When the reaction Ru(dmbd)(CO)3 → RuC9H10O3* (in which its C bonds to the surface's O; Ru(dmbd)(CO)3 = tricarbonyl(2,3-dimethylbutadiene)ruthenium) on hydroxylated monoclinic ZrO₂(-111) with 4.5 bridging OH nm⁻² (supercell area 1.33 nm², p_gas = 10 Pa) is calculated with transition-state theory on optB88-vdW//r2SCAN+rVV10 (remark: r2SCAN+rVV10 missed its lab check on sticking probabilities; with estimated vibrations), the activation energy of the reaction from the adsorbed state, from the local Arrhenius slope at 250 °C is 0.95 eV, the log10 of the first-order rate constant for reaction of the adsorbed species, in s⁻¹, at 250 °C is 1.5, the log10 of the reverse rate constant in s⁻¹ at 250 °C is 7.0 and the log10 of the forward rate per site in s⁻¹ at 250 °C, ignoring the reverse reaction is -3.7.
We ran transition-state theory on r2SCAN+rVV10 on the reaction HfCl4 → HfCl3* + Cl* at a full inhibitor layer of 1,2,4-triazole (bound by triazole → C2H3N3*; 2.7 per nm²), less one molecule per cell, on clean W(110) surface (supercell area 1.48 nm², p_gas = 10 Pa) (remark: not checked against measurements; an unconfirmed saddle; with estimated vibrations) and found that its activation energy of the reaction from the adsorbed state, from the local Arrhenius slope at 250 °C is 0.17 eV, its log10 of the prefactor of the reaction from the adsorbed state in s⁻¹ at 250 °C is 13.1, its log10 of the first-order rate constant for reaction of the adsorbed species, in s⁻¹, at 250 °C is 11.5, its log10 of the reverse rate constant in s⁻¹ at 250 °C is 12.4 and its log10 of the forward rate per site in s⁻¹ at 250 °C, ignoring the reverse reaction is 4.1.
When the reaction C5H13O2Si* + H2 → C5H14O2Si + H* at a full inhibitor layer of trimethoxy(propyl)silane (bound by Si(nPr)(OMe)3 + H* → SiC5H13O2* + CH4O; 2.5 per nm²) on amorphous HfO₂ surface with an OH density of 6.7 nm⁻² (supercell area 1.19 nm², p_gas = 10 Pa) is calculated with transition-state theory on optB88-vdW//r2SCAN+rVV10 (remark: r2SCAN+rVV10 missed its lab check on layers' densities and losses; a higher saddle may lie on the way; one patch of a glass that a learned potential made; the reference surface relaxed to a lower form), the activation energy of the reaction from the adsorbed state, from the local Arrhenius slope at 250 °C is 2.08 eV, the log10 of the first-order rate constant for reaction of the adsorbed species, in s⁻¹, at 250 °C is -11.8, the log10 of the reverse rate constant in s⁻¹ at 250 °C is 9.5 and the log10 of the reaction probability per impingement at T = 250 °C is -23.6.
We ran transition-state theory on r2SCAN+rVV10 on the reaction O-H* + Zr(NMe2)4 → O-Zr(NMe2)3* + HNMe2 (Zr(NMe2)4 = tetrakis(dimethylamido)zirconium) on amorphous Al₂O₃ surface with an OH density of 7.2 nm⁻² (supercell area 1.11 nm², p_gas = 10 Pa) (remark: this method missed its lab check on sticking probabilities; crowded by its periodic images; includes a surface proton's move; one patch of a glass that a learned potential made; the slab has a lower form) and found that its activation energy of the reaction from the adsorbed state, from the local Arrhenius slope at 250 °C is 0.08 eV, its log10 of the prefactor of the reaction from the adsorbed state in s⁻¹ at 250 °C is 11.7 and its log10 of the first-order rate constant for reaction of the adsorbed species, in s⁻¹, at 250 °C is 10.9.
When the reaction Hf(NMe2)4 → C8H23HfN4* + H* (by C-H scission; Hf(NMe2)4 = tetrakis(dimethylamido)hafnium) at a full inhibitor layer of pyridine (bound by pyridine → pyridine*; 2.5 per nm²), less one molecule per cell, on clean Ru(0001) surface (supercell area 1.57 nm², p_gas = 10 Pa) is calculated with transition-state theory on optB88-vdW//r2SCAN+rVV10 (remark: not checked against measurements; other bonds change too; the inhibitors move aside, over an unknown barrier; with estimated vibrations), the activation energy of the reaction from the adsorbed state, from the local Arrhenius slope at 250 °C is 0.13 eV, the log10 of the first-order rate constant for reaction of the adsorbed species, in s⁻¹, at 250 °C is 7.4, the log10 of the reverse rate constant in s⁻¹ at 250 °C is 8.5 and the log10 of the reaction probability per impingement at T = 250 °C is -0.7.
When the reaction Hf(OtBu)4 → Hf(OtBu)3* + OtBu* (Hf(OtBu)4 = tetrakis(tert-butoxo)hafnium) on clean Mo(110) surface (supercell area 1.54 nm², p_gas = 10 Pa) is calculated with transition-state theory on r2SCAN+rVV10 (remark: this method missed its lab check on sticking probabilities), the activation energy of the reaction from the adsorbed state, from the local Arrhenius slope at 250 °C is 0.44 eV, the log10 of the prefactor of the reaction from the adsorbed state in s⁻¹ at 250 °C is 13.6, the log10 of the first-order rate constant for reaction of the adsorbed species, in s⁻¹, at 250 °C is 9.3, the log10 of the reverse rate constant in s⁻¹ at 250 °C is 2.3 and the log10 of the reaction probability per impingement at T = 250 °C is 0.0.
When the reaction SiH2Cl2 → SiH2Cl* + Cl* on bare Si0.5Ge0.5(100), with buckled dimers (p(2×2)) (1.22 nm² cell, gas at 10 Pa) is calculated with transition-state theory on optB88-vdW//r2SCAN+rVV10 (remark: r2SCAN+rVV10 missed its lab check on sticking probabilities; a lower path may exist; a lower, reacted state exists; one random arrangement of the alloy), the activation energy of the reaction from the adsorbed state, from the local Arrhenius slope at 250 °C is 0.24 eV, the log10 of the first-order rate constant for reaction of the adsorbed species, in s⁻¹, at 250 °C is 9.2, the log10 of the reverse rate constant in s⁻¹ at 250 °C is -2.2 and the log10 of the forward rate per site in s⁻¹ at 250 °C, ignoring the reverse reaction is 1.8.
We ran transition-state theory on r2SCAN+rVV10 on the reaction [C5H7O2]* + Hf(NMe2)4 → NMe2* + [C5H7O2]Hf(NMe2)3* (Hf(NMe2)4 = tetrakis(dimethylamido)hafnium) at a full inhibitor layer of acetylacetone (enol) (bound by Hacac → C5H7O2* + ½ H2; 2.7 per nm²), less one molecule per cell, on clean Cu(111) surface (supercell area 1.48 nm², p_gas = 10 Pa) (remark: not checked against measurements; from a constrained structure, not a true saddle; with estimated vibrations) and found that its activation energy of the reaction from the adsorbed state, from the local Arrhenius slope at 250 °C is 0.08 eV, its log10 of the prefactor of the reaction from the adsorbed state in s⁻¹ at 250 °C is 13.1, its log10 of the first-order rate constant for reaction of the adsorbed species, in s⁻¹, at 250 °C is 12.4 and its log10 of the forward rate per site in s⁻¹ at 250 °C, ignoring the reverse reaction is 4.1.
When the reaction Si(nBu)(OH)3 → C4H11O3Si* + H* (by O-H scission, opening one of the surface's Si-O bonds; Si(nBu)(OH)3 = butyltrihydroxysilane) on model SiOCH: methylated a-SiO₂, 2.8 Si-CH₃ nm⁻², 1.4 OH nm⁻² (supercell area 1.45 nm², p_gas = 10 Pa) is calculated with transition-state theory on HSE06-D3(BJ)//r2SCAN+rVV10 (remark: r2SCAN+rVV10 missed its lab check on sticking probabilities; one patch of a glass that a learned potential made; the slab may have a lower form), the activation energy of the reaction from the adsorbed state, from the local Arrhenius slope at 250 °C is 0.78 eV, the log10 of the first-order rate constant for reaction of the adsorbed species, in s⁻¹, at 250 °C is 4.9, the log10 of the reverse rate constant in s⁻¹ at 250 °C is 1.3 and the log10 of the forward rate per site in s⁻¹ at 250 °C, ignoring the reverse reaction is 0.3.
We ran transition-state theory on optB88-vdW//r2SCAN+rVV10 on the reaction HfCl4 → HfCl3* + Cl* at a full inhibitor layer of aniline (bound by aniline + OH* → C6H6N* + H2O; 3.6 per nm²) on wurtzite-structure (B4) CoO(0001) with 5.7 bridging OH per nm², standing in for the native oxide of cobalt (supercell area 1.40 nm², p_gas = 10 Pa) (remark: not checked against measurements; from a constrained structure, not a true saddle; the constraint may raise the top; this method nearly closes the oxide's gap; with estimated vibrations) and found that its activation energy of the reaction from the adsorbed state, from the local Arrhenius slope at 250 °C is 0.55 eV, its log10 of the first-order rate constant for reaction of the adsorbed species, in s⁻¹, at 250 °C is 7.8 and its log10 of the reaction probability per impingement at T = 250 °C is 0.0.
We ran transition-state theory on rev-vdW-DF2//r2SCAN+rVV10 on the reaction N-H* + RuCp2 → N-Ru(C5H5)* + CpH (RuCp2 = bis(cyclopentadienyl)ruthenium) at a full inhibitor layer of acetylacetone (enol) (bound by Hacac + NH2* → C5H7O2* + NH3; 3.4 per nm²), less one molecule per cell, on amorphous Si₃N₄ with surface densities of 4.3 NH₂ and 4.3 NH per nm² (supercell area 1.16 nm², p_gas = 10 Pa) (remark: not checked against measurements; its edge-sharing tetrahedra may be unusually reactive; one patch of a glass that a learned potential made; the slab has a lower form; with estimated vibrations) and found that its activation energy of the reaction from the adsorbed state, from the local Arrhenius slope at 250 °C is 3.47 eV, its log10 of the first-order rate constant for reaction of the adsorbed species, in s⁻¹, at 250 °C is -21.7, its log10 of the reverse rate constant in s⁻¹ at 250 °C is 9.3 and its log10 of the reaction probability per impingement at T = 250 °C is -32.8.
We ran transition-state theory on r2SCAN+rVV10 on the reaction HfCl4 → HfCl3* + Cl* on bare TiC(100) (1.21 nm² cell, gas at 10 Pa) (remark: this method missed its lab check on sticking probabilities) and found that its activation energy of the reaction from the adsorbed state, from the local Arrhenius slope at 250 °C is 1.74 eV, its log10 of the prefactor of the reaction from the adsorbed state in s⁻¹ at 250 °C is 13.7, its log10 of the first-order rate constant for reaction of the adsorbed species, in s⁻¹, at 250 °C is -3.1, its log10 of the reverse rate constant in s⁻¹ at 250 °C is 11.0 and its log10 of the forward rate per site in s⁻¹ at 250 °C, ignoring the reverse reaction is -3.1.
We ran transition-state theory on r2SCAN+rVV10 on the reaction BuCN → C5H8N* + H* (by C-H scission, on the surface's metal atoms; BuCN = pentanenitrile) on clean TiN(100) surface (supercell area 1.16 nm², p_gas = 10 Pa) (remark: this method missed its lab check on sticking probabilities) and found that its activation energy of the reaction from the adsorbed state, from the local Arrhenius slope at 250 °C is 1.19 eV, its log10 of the prefactor of the reaction from the adsorbed state in s⁻¹ at 250 °C is 12.6, its log10 of the first-order rate constant for reaction of the adsorbed species, in s⁻¹, at 250 °C is 1.1, its log10 of the reverse rate constant in s⁻¹ at 250 °C is 0.7 and its log10 of the reaction probability per impingement at T = 250 °C is -7.1.
When the reaction Si-H* + SiH3Cl → Si-Cl* + SiH4 on Si(100)-(2×1) with H-Si-Si-H surface dimers (one H per dimer atom) (supercell area 1.18 nm², p_gas = 10 Pa) is calculated with transition-state theory on ωB97M-V//r2SCAN+rVV10 (remark: r2SCAN+rVV10 missed its lab check on sticking probabilities), the activation energy of the reaction from the adsorbed state, from the local Arrhenius slope at 250 °C is 1.83 eV, the log10 of the first-order rate constant for reaction of the adsorbed species, in s⁻¹, at 250 °C is -4.8, the log10 of the reverse rate constant in s⁻¹ at 250 °C is -5.3 and the log10 of the reaction probability per impingement at T = 250 °C is -17.9.
We ran transition-state theory on r2SCAN+rVV10 on the reaction Ru(EtCp)2 → C14H17Ru* + H* (by C-H scission, and then H2O leaves to the gas; Ru(EtCp)2 = bis(ethylcyclopentadienyl)ruthenium) at a full inhibitor layer of aniline (bound by aniline + OH* → C6H6N* + H2O; 4.2 per nm²), less one molecule per cell, on Cu2O(100) with 5.6 bridging OH per nm² (a model of copper's native oxide) (1.43 nm² cell, gas at 10 Pa) (remark: not checked against measurements; an unconfirmed saddle; with estimated vibrations) and found that its activation energy of the reaction from the adsorbed state, from the local Arrhenius slope at 250 °C is 1.31 eV, its log10 of the prefactor of the reaction from the adsorbed state in s⁻¹ at 250 °C is 12.5, its log10 of the first-order rate constant for reaction of the adsorbed species, in s⁻¹, at 250 °C is -0.1, its log10 of the reverse rate constant in s⁻¹ at 250 °C is 10.4 and its log10 of the reaction probability per impingement at T = 250 °C is -14.6.
We ran transition-state theory on optB88-vdW//r2SCAN+rVV10 on the reaction O-H* + Hf(NMe2)4 → O-Hf(NMe2)3* + HNMe2 (Hf(NMe2)4 = tetrakis(dimethylamido)hafnium) at a full inhibitor layer of butanethiol (bound by BuSH + OH* → C4H9S* + H2O; 5.2 per nm²), less one molecule per cell, on amorphous InGaZnO₄ surface with an OH density of 6.9 nm⁻² (supercell area 1.16 nm², p_gas = 10 Pa) (remark: not checked against measurements; a surface atom is drawn up, over an unknown barrier; an unconfirmed saddle; one patch of a glass that a learned potential made; the slab has a lower form; with estimated vibrations) and found that its activation energy of the reaction from the adsorbed state, from the local Arrhenius slope at 250 °C is 1.40 eV, its log10 of the first-order rate constant for reaction of the adsorbed species, in s⁻¹, at 250 °C is -3.5, its log10 of the reverse rate constant in s⁻¹ at 250 °C is 8.0 and its log10 of the reaction probability per impingement at T = 250 °C is -15.0.
When the reaction O-H* + MoO2Cl2 → O-MoO2Cl* + HCl at a full inhibitor layer of aniline (bound by aniline + OH* → C6H6N* + H2O; 2.7 per nm²), less one molecule per cell, on amorphous MoO3 with 4.1 OH per nm² (a model of molybdenum's native oxide) (1.46 nm² cell, gas at 10 Pa) is calculated with transition-state theory on optB88-vdW//r2SCAN+rVV10 (remark: not checked against measurements; a structure isn't fully relaxed; from a constrained structure, not a true saddle; one patch of a glass that a learned potential made; with estimated vibrations), the activation energy of the reaction from the adsorbed state, from the local Arrhenius slope at 400 °C is 0.94 eV, the log10 of the first-order rate constant for reaction of the adsorbed species, in s⁻¹, at 400 °C is 6.2 and the log10 of the reverse rate constant in s⁻¹ at 400 °C is 9.2.